DFT results

* Na$_2$NiIn$_2$O$_5$ (R3m): r2SCAN+U elastic shear modulus 57 GPa, elastic modulus (E) 146 GPa
* CsRb$_3$CaCr$_3$Br$_6$Cl$_6$ (P1): r2SCAN+rVV10 elastic shear modulus 10 GPa, elastic modulus (E) 26 GPa
* RaGeF$_6$ (F$\bar{4}$3m): DFT-r2SCAN elastic shear modulus 7 GPa, elastic modulus (E) 20 GPa
* berlinite (AlPO$_4$): r2SCAN+rVV10 elastic shear modulus 33 GPa, elastic modulus (E) 77 GPa [experiment: shear modulus 33.02 GPa (α-quartz type, 298 K, Hill average from single-crystal constants, ultrasonic pulse)]
* KMgFe(PO$_4$)$_2$ (P2$_1$/c): r2SCAN+U elastic shear modulus 36 GPa, elastic modulus (E) 91 GPa
* Cr5VO10 (P1): r2SCAN+U elastic shear modulus 109 GPa, elastic modulus (E) 278 GPa
* Li$_2$Cu$_4$AuAsCl (P4/nmm): DFT-r2SCAN elastic shear modulus 28 GPa, elastic modulus (E) 72 GPa
* NbFeSi (Pnma): DFT-r2SCAN elastic shear modulus 106 GPa, elastic modulus (E) 267 GPa